Computed values

Formula, Method, Shortest bond from adsorbate C to surface Rh [Å], Longest C-C bond length within the adsorbate [Å]
cyclo[CH2CH2CH2CHCH] adsorbed on Rh(211), rev-vdW-DF2, 2.11, 1.54